Simulation summary

| formula | space group | method | result |
|---|---|---|---|
| BiSn₃Ir₄Sr₂ | P4̄m2 | DFT (r2SCAN) | principal component of the electric field gradient at the strontium site 1.97 ×10²¹ V/m²; ηQ(Sr) 0.51; absolute value of eQV_zz/h at the strontium nucleus 14.5 MHz; highest Sr NQR frequency 2.37 MHz; principal component of the electric field gradient at the bismuth site -26.3 ×10²¹ V/m²; ηQ(Bi) 0.00 |
| LaNi2Al | Pmma | DFT (r2SCAN) | principal component of the electric field gradient at the lanthanum site -2.85 ×10²¹ V/m²; ηQ(La) 0.69; absolute value of eQV_zz/h at the lanthanum nucleus 14.2 MHz; highest La NQR frequency 2.89 MHz; principal component of the electric field gradient at the aluminum site 1.61 ×10²¹ V/m²; ηQ(Al) 0.46 |
| Ni₇Si₂Sb | I4/mmm | DFT (r2SCAN) | principal component of the electric field gradient at the silicon site 0.14 ×10²¹ V/m²; ηQ(Si) 0.00; principal component of the electric field gradient at the antimony site -0.70 ×10²¹ V/m²; ηQ(Sb) 0.00; absolute value of eQV_zz/h at the antimony nucleus 9.15 MHz; highest Sb NQR frequency 2.75 MHz |
| Al₃NbHf₄ | P4/mmm | DFT (r2SCAN) | principal component of the electric field gradient at the hafnium site -13.3 ×10²¹ V/m²; ηQ(Hf) 0.62; absolute value of eQV_zz/h at the hafnium nucleus 1087 MHz; highest Hf NQR frequency 224 MHz; principal component of the electric field gradient at the niobium site 2.03 ×10²¹ V/m²; ηQ(Nb) 0.00 |
| CsNa₃P₄O₁₂·4H₂O | Imm2 | DFT (r2SCAN) | principal component of the electric field gradient at the cesium site -10.8 ×10²¹ V/m²; ηQ(Cs) 0.95; absolute value of eQV_zz/h at the cesium nucleus 0.897 MHz; highest Cs NQR frequency 0.174 MHz; principal component of the electric field gradient at the phosphorus site -8.44 ×10²¹ V/m²; ηQ(P) 0.61 |
| In₆RhNiBa₂ | R3̄m | DFT (r2SCAN) | principal component of the electric field gradient at the barium site -4.80 ×10²¹ V/m²; ηQ(Ba) 0.00; absolute value of eQV_zz/h at the barium nucleus 27.4 MHz; highest Ba NQR frequency 13.7 MHz; principal component of the electric field gradient at the nickel site 0.57 ×10²¹ V/m²; ηQ(Ni) 0.00 |
| AuRhCa | Imma | DFT (r2SCAN) | principal component of the electric field gradient at the calcium site 0.34 ×10²¹ V/m²; ηQ(Ca) 0.94; absolute value of eQV_zz/h at the calcium nucleus 0.338 MHz; highest Ca NQR frequency 0.065 MHz; principal component of the electric field gradient at the rhodium site -6.42 ×10²¹ V/m²; ηQ(Rh) 0.51 |
| AgCu₂Mg | Pmmn | DFT (r2SCAN) | principal component of the electric field gradient at the magnesium site 0.09 ×10²¹ V/m²; ηQ(Mg) 0.14; absolute value of eQV_zz/h at the magnesium nucleus 0.455 MHz; highest Mg NQR frequency 0.136 MHz; principal component of the electric field gradient at the copper site 0.88 ×10²¹ V/m²; ηQ(Cu) 0.34 |
| RhAg₄F₇ | F4̄3m | DFT (r2SCAN) | principal component of the electric field gradient at the silver site 3.75 ×10²¹ V/m²; ηQ(Ag) 0.00; principal component of the electric field gradient at the rhodium site 0.00 ×10²¹ V/m² |
| Sr2InSbSe5 | Cmc21 | r2SCAN+rVV10 | principal component of the electric field gradient at the indium site 7.15 ×10²¹ V/m²; ηQ(In) 0.77; absolute value of eQV_zz/h at the indium nucleus 133 MHz; highest In NQR frequency 21.2 MHz; principal component of the electric field gradient at the antimony site -11.4 ×10²¹ V/m²; ηQ(Sb) 0.02 |
| PbCaGeO₅ | C2/c | DFT (r2SCAN) | principal component of the electric field gradient at the germanium site 2.75 ×10²¹ V/m²; ηQ(Ge) 0.84; absolute value of eQV_zz/h at the germanium nucleus 13.0 MHz; highest Ge NQR frequency 2.04 MHz |
| Mg₄Ca₈Sr | I4/mmm | DFT (r2SCAN) | principal component of the electric field gradient at the strontium site -2.30 ×10²¹ V/m²; ηQ(Sr) 0.00; absolute value of eQV_zz/h at the strontium nucleus 17.0 MHz; highest Sr NQR frequency 2.83 MHz; principal component of the electric field gradient at the magnesium site 0.46 ×10²¹ V/m²; ηQ(Mg) 0.54 |
| Sr₂SeO₄F₂ | C2/c | DFT (r2SCAN) | principal component of the electric field gradient at the strontium site 1.81 ×10²¹ V/m²; ηQ(Sr) 0.90; absolute value of eQV_zz/h at the strontium nucleus 13.4 MHz; highest Sr NQR frequency 2.07 MHz; principal component of the electric field gradient at the selenium site 1.66 ×10²¹ V/m²; ηQ(Se) 0.51 |
| ZnTi₆Te₂ | P6̄2m | DFT (r2SCAN) | principal component of the electric field gradient at the zinc site -4.44 ×10²¹ V/m²; ηQ(Zn) 0.00; absolute value of eQV_zz/h at the zinc nucleus 13.1 MHz; highest Zn NQR frequency 3.93 MHz; principal component of the electric field gradient at the tellurium site -0.29 ×10²¹ V/m²; ηQ(Te) 0.00 |
| Ga₂Mg₅ | Ibam | DFT (r2SCAN) | principal component of the electric field gradient at the gallium site -1.96 ×10²¹ V/m²; ηQ(Ga) 0.16; absolute value of eQV_zz/h at the gallium nucleus 8.12 MHz; highest Ga NQR frequency 4.08 MHz |
| SrOHAt | Pnma | DFT (r2SCAN) | principal component of the electric field gradient at the astatine site 6.66 ×10²¹ V/m²; ηQ(At) 0.32 |